Simulation summary

Within DFT-LDA, NiSiP2 (space group P3m1, trigonal) is found to have a density of states within about 0.4 eV of the Fermi energy of 0.356 states/eV per atom.

Within GGA-PBEsol, a neutral Ag-on-Sn antisite in Ag2SnSiTe4 (space group Fmm2) (32-atom cell) is found to have a density of states within about 0.4 eV of the Fermi energy of 0.286 states/eV per atom.